compound & case & theory & remark & result \\
\hline
HCHO on Si(100)-(2×1) with each dimer atom capped by a single Cl & coverage 0.85 per nm², intact & r2SCAN+rVV10 & at best metastable, as a reacted form is lower in r2SCAN+rVV10 & deformation energy of the surface 0.00 eV; deformation energy of the adsorbate 0.00 eV; interaction energy of the deformed adsorbate and surface -0.17 eV; nonlocal dispersion term of the adsorption energy -0.09 eV; zero-point energy change on adsorption 0.03 eV; highest harmonic wavenumber of the adsorbate 2914 cm-1 \\
trisilylamine adsorbed on bare InP(110) & coverage 0.68 per nm², intact & r2SCAN+rVV10 & - & deformation energy of the surface 0.03 eV; deformation energy of the adsorbate 0.08 eV; interaction energy of the deformed adsorbate and surface -0.91 eV; nonlocal dispersion term of the adsorption energy -0.35 eV \\
atomic F adsorbed on bare 4H-SiC(11-20) & coverage 0.93 per nm² & r2SCAN+rVV10 & - & deformation energy of the surface 0.79 eV; interaction energy of the deformed adsorbate and surface -6.28 eV; nonlocal dispersion term of the adsorption energy -0.06 eV; zero-point energy change on adsorption 0.07 eV; highest harmonic wavenumber of the adsorbate 897 cm-1 \\
InBr3 adsorbed on α-cristobalite SiO2(101) with 4.9 single silanols per nm² & coverage 0.61 per nm², intact & r2SCAN+rVV10 & - & deformation energy of the surface 0.26 eV; deformation energy of the adsorbate 0.13 eV; interaction energy of the deformed adsorbate and surface -1.64 eV; nonlocal dispersion term of the adsorption energy -0.28 eV; zero-point energy change on adsorption 0.02 eV; highest harmonic wavenumber of the adsorbate 272 cm-1 \\
N$_2$O on the bare (001) surface of TiSi$_2$ in the C54 structure & coverage 0.64 per nm², intact & r2SCAN+rVV10 & the thin slab distorts; the surface is metastable, as it has a lower form; at best metastable, as a reacted form is lower in r2SCAN+rVV10 & deformation energy of the surface 0.76 eV; deformation energy of the adsorbate 5.04 eV; interaction energy of the deformed adsorbate and surface -8.69 eV; nonlocal dispersion term of the adsorption energy -0.24 eV; zero-point energy change on adsorption 0.00 eV; highest harmonic wavenumber of the adsorbate 1024 cm-1 \\
adsorption structure of Cl$_2$ on bare, non-hydroxylated β-Ga$_2$O$_3$(010) & coverage 0.73 per nm², intact & r2SCAN+rVV10 & the surface is metastable, as it has a lower form; at best metastable, as a reacted form is lower in r2SCAN+rVV10 & deformation energy of the surface 0.24 eV; deformation energy of the adsorbate 0.10 eV; interaction energy of the deformed adsorbate and surface -1.22 eV; nonlocal dispersion term of the adsorption energy -0.21 eV; zero-point energy change on adsorption 0.03 eV; highest harmonic wavenumber of the adsorbate 405 cm-1 \\
TiCl4 adsorbed on amorphous Al2O3 with 7.2 OH per nm² & coverage 0.90 per nm², intact & r2SCAN+rVV10 & one small patch, and a learned potential made the glass; the surface is metastable, as it has a lower form & deformation energy of the surface 0.68 eV; deformation energy of the adsorbate 1.11 eV; interaction energy of the deformed adsorbate and surface -3.39 eV; nonlocal dispersion term of the adsorption energy -0.58 eV; zero-point energy change on adsorption 0.02 eV; highest harmonic wavenumber of the adsorbate 473 cm-1 \\
AlMe3 adsorbed on bare NiO(100) & coverage 0.73 per nm², intact & r2SCAN+rVV10 & no Hubbard U & deformation energy of the surface 0.27 eV; deformation energy of the adsorbate 0.79 eV; interaction energy of the deformed adsorbate and surface -3.43 eV; nonlocal dispersion term of the adsorption energy -0.50 eV \\
Cl$_2$/hydroxylated anatase TiO$_2$(001), terminal OH density 4.7 nm⁻² & coverage 0.78 per nm², intact & r2SCAN+rVV10 & the real surface's reconstruction is left out & deformation energy of the surface 0.05 eV; deformation energy of the adsorbate 0.02 eV; interaction energy of the deformed adsorbate and surface -0.42 eV; nonlocal dispersion term of the adsorption energy -0.15 eV; zero-point energy change on adsorption 0.02 eV; highest harmonic wavenumber of the adsorbate 476 cm-1 \\
SiH2(NHtBu)2 adsorbed on TiN(111), with a full layer of O in the places of the next N, and H on one O in three & coverage 0.62 per nm², intact & r2SCAN+rVV10 & an idealized termination & deformation energy of the surface 0.17 eV; deformation energy of the adsorbate 0.28 eV; interaction energy of the deformed adsorbate and surface -1.72 eV; nonlocal dispersion term of the adsorption energy -0.72 eV \\
SiMe3(OMe) adsorbed on bare θ-TaN(0001), ending in Ta & coverage 1.12 per nm², intact & r2SCAN+rVV10 & the surface is metastable, as it has a lower form; at best metastable, as a reacted form is lower in r2SCAN+rVV10 & deformation energy of the surface 0.19 eV; deformation energy of the adsorbate 1.35 eV; interaction energy of the deformed adsorbate and surface -2.63 eV; nonlocal dispersion term of the adsorption energy -0.68 eV \\
trimethylaluminum (TMA) adsorbed on clean In$_{0.5}$Ga$_{0.5}$As(110) & coverage 0.69 per nm², intact & r2SCAN+rVV10 & the alloy is an ordered stand-in & deformation energy of the surface 0.58 eV; deformation energy of the adsorbate 2.38 eV; interaction energy of the deformed adsorbate and surface -4.24 eV; nonlocal dispersion term of the adsorption energy -0.36 eV \\
Ru(acac)3 adsorbed on amorphous Si3N4 with 4.3 NH2 and 4.3 NH per nm² & coverage 0.43 per nm², intact & r2SCAN+rVV10 & one small patch, and a learned potential made the glass; the surface is metastable, as it has a lower form & deformation energy of the surface 0.14 eV; deformation energy of the adsorbate 0.12 eV; interaction energy of the deformed adsorbate and surface -1.38 eV; nonlocal dispersion term of the adsorption energy -0.81 eV \\
BF$_3$ adsorption on AlN(0001) covered by NH$_2$ on 0.75 and NH$_3$ on 0.25 of the top Al atoms & coverage 1.00 per nm², intact & r2SCAN+rVV10 & the slab has an unscreened polarization field & deformation energy of the surface 0.82 eV; deformation energy of the adsorbate 1.74 eV; interaction energy of the deformed adsorbate and surface -3.76 eV; nonlocal dispersion term of the adsorption energy -0.21 eV; zero-point energy change on adsorption 0.03 eV; highest harmonic wavenumber of the adsorbate 1123 cm-1 \\
B(NMe2)3 adsorbed on bare Cu(111) & coverage 1.14 per nm², intact & r2SCAN+rVV10 & - & deformation energy of the surface 0.01 eV; deformation energy of the adsorbate 0.05 eV; interaction energy of the deformed adsorbate and surface -1.02 eV; nonlocal dispersion term of the adsorption energy -0.69 eV \\
SO$_2$ on unpassivated, bare Mo(110) & coverage 0.89 per nm², intact & r2SCAN+rVV10 & at best metastable, as a reacted form is lower in r2SCAN+rVV10 & deformation energy of the surface 0.22 eV; deformation energy of the adsorbate 2.67 eV; interaction energy of the deformed adsorbate and surface -6.45 eV; nonlocal dispersion term of the adsorption energy -0.34 eV; zero-point energy change on adsorption 0.01 eV; highest harmonic wavenumber of the adsorbate 611 cm-1 \\